Computed values

GeRu2O6 in P-31m
functional: SevenNet-l3i5 (machine-learned potential)
lowest zone-centre optic mode frequency (negative when imaginary): 35.19 cm^-1

silicon disulfide (SiS2) in Pna2_1, +1.5% biaxial strain in the (001) plane
functional: r2SCAN meta-GGA
lowest zone-centre optic mode frequency (negative when imaginary): 91.67 cm^-1

MgZn4S4Se in R3m
functional: DFT (PBEsol)
lowest zone-centre optic mode frequency (negative when imaginary): 39.93 cm^-1
direction-averaged optical dielectric constant: 5.876
mean κ_lat (T = 300 K): 12.14 W/m·K
in-plane (⊥ c) lattice thermal conductivity at 300 K: 13.92 W/m·K
average κL at 300 K (isotopically pure): 12.96 W/m·K
isotropically averaged refractive index n(λ → ∞): 2.424

CaInSeS in R3m, on the lattice of CaYSeS
functional: DFT (PBEsol)
lowest zone-centre optic mode frequency (negative when imaginary): 96.78 cm^-1

HfZrCoNi in Amm2
functional: HSE06 hybrid DFT
lowest zone-centre optic mode frequency (negative when imaginary): 100.2 cm^-1

CoNi2Al in R-3m, on the lattice of CoNi2Cu
functional: r2SCAN meta-GGA
lowest zone-centre optic mode frequency (negative when imaginary): 99.71 cm^-1

Li2PtO3 in C2/m, +2.25% uniaxial strain along [100], other dimensions held
functional: r2SCAN meta-GGA
lowest zone-centre optic mode frequency (negative when imaginary): 114.5 cm^-1
direction-averaged optical dielectric constant: 5.074
isotropically averaged refractive index n(λ → ∞): 2.252

SrMgAg2Si2 in P-3m1
functional: HSEsol
lowest zone-centre optic mode frequency (negative when imaginary): 71.36 cm^-1

L10 AuCu in P4/mmm
functional: N12
lowest zone-centre optic mode frequency (negative when imaginary): 159.3 cm^-1

Sc2SeTe2 in R-3m
functional: optPBE-vdW
lowest zone-centre optic mode frequency (negative when imaginary): 50.51 cm^-1

FePt2Ni in P4/mmm, -0.5% biaxial strain in the (001) plane
functional: DFT (PBEsol)
lowest zone-centre optic mode frequency (negative when imaginary): 101.8 cm^-1

hcp titanium, +1.5% shear strain between [11-20] and [1-100]
functional: GFN1-xTB (tight binding)
lowest zone-centre optic mode frequency (negative when imaginary): 151.7 cm^-1